Simulation summary

[RPBE] YCo2B2 (space group I4/mmm) (remark: not checked against measurements): ρ₀λ product along a (constant mean free path approximation) = 18.5 ×10⁻¹⁶ Ω m², resistivity–mean free path product for transport along c, constant-λ approximation = 10.0 ×10⁻¹⁶ Ω m², (ρ₀λ)_avg, average over transport directions, constant mean free path = 14.4 ×10⁻¹⁶ Ω m²
[scalar-relativistic MP2] single gas-phase pair of neutral P and In atoms, lowest electronic state found, spin-unrestricted (remark: unlike r2SCAN's): number of excess majority-spin electrons at a distance of 2 Å = 0.00
[r²SCAN on r²SCAN+rVV10 geometries] H-terminated Si0.5Ge0.5(100)-(2×1) (one H per dimer atom), reacted HCOOH (turned into CH3O2 (with H from the slab, on Si)), coverage 0.82 per nm² (remark: one random arrangement of the alloy; other products may be lower): E_vac(with adsorbate) − E_vac(without adsorbate) = -0.01 eV
[RPBE//rev-vdW-DF2] the reaction MoO(OH)Cl2* → MoO2Cl2* + H* on Si-terminated Mo5Si3(110) (remark: this method puts whole depositions too far uphill; a bond is so stretched that an adsorbate may be little more than its pieces): reaction energy for separately adsorbed reactants and products = 0.45 eV
[r²SCAN + T-matrix] diamond cubic elemental silicon, Ag at an interstitial site, charge +1 (remark: not checked against measurements): phonon frequency at the scattering resonance = 2.0 THz
[optB86b-vdW on r²SCAN geometries] molybdenum hemicarbide (space group Pbcn, orthorhombic), Cu diffusing by the vacancy mechanism, on Mo's site, paired with a vacancy of Mo, axes a < c < b, rich limits set by the pure elements or spontaneous vacancies, ignoring other compounds (remark: the same calculation in r2SCAN missed its lab check; diffusion in real samples may be far faster): Q with thermal equilibrium vacancies (Mo-rich limit) = 5.26 eV, Q with thermal equilibrium vacancies (C-rich limit) = 4.98 eV
[r²SCAN+rVV10] In-doped wurtzite Al0.67Sc0.33N with In on 12.5% of cation sites, stress-free, one quasi-random Al26Sc16In6N48 cell: ε⊥(0) relative to c at fixed strain = 9.83, c-axis static dielectric constant, strain-clamped = 13.25
[binary-encounter-Bethe (BEB) theory on Hartree-Fock orbitals with an ωB97M-V threshold] gaseous Rh(CO)(NO), name: carbonyl(nitrosyl)rhodium (remark: not checked against measurements; its ionization threshold is unsure; Hartree-Fock's electronic state may differ from DFT's): total electron-impact ionization cross section Q_ion(10 eV) = 0.209 Å², total electron-impact ionization cross section Q_ion(12 eV) = 0.791 Å², total electron-impact ionization cross section Q_ion(15 eV) = 1.92 Å², total electron-impact ionization cross section Q_ion(20 eV) = 3.67 Å², total electron-impact ionization cross section Q_ion(30 eV) = 6.83 Å², total electron-impact ionization cross section Q_ion(50 eV) = 9.77 Å²
[HSE] low quartz (silicon(IV) oxide), substitutional Sn on the Si site complexed with an O self-interstitial, charge +1, spin 1/2, about C1 symmetry, nucleus: Si with 4 O at 1.60 to 1.62 Å, 4.33 Å from the atom with the most spin (remark: the isotropic part lacks core polarization): Fermi-contact hyperfine coupling a for silicon-29 = 0.76 MHz, axial component b of the ²⁹Si hyperfine tensor (A∥ = a + 2b) = -0.18 MHz
[r²SCAN] GaN (space group P63mc) with 2.08% Be occupancy of the Ga sites (9.2×10²⁰ Be atoms per cm³), periodic array of neutral dopants, at the undoped r2SCAN lattice, no spin-orbit coupling (remark: the same calculation in HSE06 missed its lab check): computed Δ(EC − EV) of the pristine host with the same density p of jellium-compensated holes = 0.022 eV, increase in the optical gap ΔEg,opt (undoped host, equal hole density in jellium) = 0.250 eV, optical effective mass for the same hole doping modelled by a uniform neutralising background instead of dopants = 1.46 m₀, unscreened free-carrier plasma energy of the dopant-free host under p-type jellium doping to the same carrier concentration = 0.929 eV
[harmonic transition-state theory on optB88-vdW//rev-vdW-DF2] the reaction Ru(Me-amd)2* + H* → Ru(Me-amd)* + HMe-amd* on Al-terminated RuAl(100), HMe-amd: N,N'-dimethylacetamidine, Me-amd: N,N'-dimethylacetamidinate (remark: the same calculation in rev-vdW-DF2 missed its lab check on barriers; only an estimate, as no saddle converged): 200 °C forward rate constant per site at unit coverages, log10(k/s⁻¹) = -7.9, 300 °C forward rate constant per site at unit coverages, log10(k/s⁻¹) = -4.1, 400 °C forward rate constant per site at unit coverages, log10(k/s⁻¹) = -1.4, log10(k_rev/s⁻¹) at 300 °C, per site at unit coverages = 2.0
[r²SCAN] amorphous mixed oxide of indium, gallium and zinc in the atomic proportions 1:3:6, In atom (neighbours O at 2.06, 2.12, 2.14, 2.14 and 2.19 Å; nearest metal Zn at 3.13 Å; 2.67 Å from the defect) at an O vacancy (charge +2; the missing O was bonded to 2 In, 1 Ga and 1 Zn; nearest metals In at 2.0 Å, Zn at 2.2 Å, Ga at 2.3 Å, In at 2.7 Å and Zn at 3.3 Å) (remark: not checked against measurements; a learned potential made the glass; includes a lasting rearrangement of the glass; without the cell's charged background, about 0.2 eV higher per unit of positive charge; with the core hole its sign may differ): In 1s binding energy shift without final-state effects, relative to the In average in the defect-free film = 0.07 eV, initial-state ΔBE(In 1s) vs. the same atom without the defect = 0.39 eV